Calculated properties

Within r²SCAN, Hg3SeTe2 (Cc) is found to have a volume of 34 Å³ per atom.